We ran PBEsol ΔSCF on r2SCAN+rVV10 geometries on a C atom (in C4H11N; bonded to 3 H and C; one of 3 alike) of reacted tBuNH2 (bonded to the surface, from which Cl came loose) on Si(100)-(2×1), with one Cl on each dimer atom (coverage 0.85 per nm²) (remark: not checked against measurements; other products may be lower) and found that its core-level C 1s binding-energy shift (relative to C bonded to 3 H and C in gaseous tBuNH2) is -0.15 eV.